DFT results

Task: estimate the vdW-DF3-opt1 result for Cu4Zr2Se3S3 in Cm (-1.5% biaxial strain in the (001) plane).
Answer: calculated lowest direct bandgap 0.468 eV

Task: estimate the DFT-PBEsol result for Ba2AuAs in R-3m.
Answer: calculated lowest direct bandgap 0.581 eV

Q: What does DD-RSH-CAM+SOC give for SrPbWMoO8 in I-4?
A: The calculated lowest direct bandgap is 5.801 eV.

Q: What does evGW@r²SCAN give for BaSi4O9 in C2 (on the lattice of PbSi4O9)?
A: The calculated lowest direct bandgap is 8.074 eV.